SnHg3ZnTe5 (space group R3m) | SOGGA11 | electron effective mass 0.16 mₑ
Mg3Nb2O8 (space group C2/m) | PBEsol | electron effective mass 2.34 mₑ
ordered MgHf0.5Ti0.5N2 (space group P2/m) | LDA (VWN) (remark: doubtful) | electron effective mass 0.39 mₑ
ordered Mg0.25Cd0.75S0.25Te0.75 (space group R3m) | r2SCAN | electron effective mass 0.15 mₑ
RbMg3ZnPAs2 (space group Pmm2) | LDA | electron effective mass 0.25 mₑ
LiBaSrCuO4 (space group Pmmm) | MS-PBEl (remark: doubtful) | electron effective mass 1.39 mₑ
Cs2Zn2SnTe4 (space group C2/m) | LDA (remark: doubtful) | electron effective mass 0.35 mₑ
Sr6AsP3 (space group Cm) | TASK | electron effective mass 0.43 mₑ
W3Te2S4 (space group P1) | r²SCAN+rVV10 | electron effective mass 0.69 mₑ
Na2HOCl (space group P21/m) | PBEsol | electron effective mass 0.42 mₑ
ordered Rb0.5Cs0.5ZnAs (space group P-3m1) | r2SCAN | electron effective mass 0.08 mₑ
Cu2GaBS4 (space group I-4) | LDA (remark: doubtful) | electron effective mass 0.38 mₑ